{"formula": "ZrPtZn2", "sg": "F-43m", "case": "(110) surface, 6.7 Å film", "xc": "PBEsol", "work function φ [eV]": 4.12}
{"formula": "Mg3Ir2CdSi2", "sg": "Cm", "xc": "r2SCAN", "electronic density of states near the Fermi level (within about 0.4 eV) [states/eV per atom]": 0.205}
{"formula": "PtNiCu2", "sg": "I-4m2", "case": "Co incorporated on the Cu sublattice (Co_Cu) (site 1 of 2), 6.25% Co", "xc": "PBEsol", "spin polarization around the Fermi energy [%]": -21.31, "max. atomic spin moment ms [μ_B]": 1.777}
{"formula": "CoNi4Cu3", "sg": "P2/m", "case": "neutral Cu vacancy (V_Cu) (next to 2 Co, 3 Cu and 7 Ni), 32-atom cell, from the pure elements", "xc": "r2SCAN", "defect formation enthalpy ΔHf [eV]": 1.40}